crystal & case & theory & remark & result \\
\hline
low-cristobalite SiO2 (101) facet carrying trimethylsilyloxy groups at 2.4/nm² and OH at 2.4/nm² & N atom (in a molecule with no bond to the surface; bonded to 2 C and W; one of 2 alike) of intact adsorbed W(NtBu)2(NMe2)2, adsorbed at an areal density of 0.61/nm² & PBEsol ΔSCF on r²SCAN+rVV10 geometries & its lab check passed, but had no case like this; one of several forms of this termination & core-level N 1s binding energy (from the vacuum level of the adsorbate-free surface, calibrated to one measured line) 402.61 eV \\
Zn2SnO4 (P4122) with Al on 3.12% of the Zn sites (7.7×10²⁰ cm⁻³) & periodic array of neutral dopants, site beside 6 O, at the undoped r2SCAN lattice, no spin-orbit coupling & LAK on r²SCAN geometries & not checked against measurements & Fermi level above the conduction band edge (undoped host with as many electrons in jellium) 0.947 eV \\